DFT results

At the PBEsol on r2SCAN geometries level, the APB on (110) in CSi (F-43m) (after a lateral shift from the ideal structure) (remark: not checked against measurements) shows a planar fault energy of 2008 mJ/m². At the RPBE on r2SCAN geometries level, the coherent twin boundary on (112) in Nb (Im-3m) (after sliding sideways from the ideal structure, under 3% tensile strain along the plane's normal, counting the work against that constant stress) (remark: not checked against measurements) shows a planar fault energy of 220 mJ/m². According to PBEsol on r2SCAN geometries, the (111) extrinsic stacking fault in aluminum arsenide (AlAs) (F-43m) (remark: not checked against measurements) has a planar fault energy of 15.2 mJ/m². According to PBEsol on r2SCAN geometries, the (10-10) Holt-type IDB in gallium phosphide (GaP) (P63mc) (after a lateral shift from the ideal structure) (remark: not checked against measurements) has a planar fault energy of 473 mJ/m². According to HSE06 on r2SCAN geometries, an intrinsic stacking fault (ISF) on the (111) plane of random zincblende Al0.75In0.25As (without solute segregation) (remark: the same calculation in r2SCAN missed its lab check) has a fault energy per unit area of 22.1 mJ/m². According to PBEsol on r2SCAN geometries, the IDB*-type inversion domain boundary on the (11-20) plane of cadmium sulfide (CdS) (P63mc) (remark: not checked against measurements) has a planar fault energy of 122 mJ/m². According to DFT-r2SCAN, the coherent twin boundary on (111) in BN (F-43m) (a rotation twin, with 10×10²⁰ free holes per cm³) (remark: not checked against measurements) has a planar fault energy of 92.5 mJ/m². At the RPBE on r2SCAN geometries level, random fcc Al0.833Mg0.167 alloy with an intrinsic stacking fault on (111) (without solute segregation) (remark: the same calculation in r2SCAN missed its lab check) shows a fault energy per unit area of 92.7 mJ/m².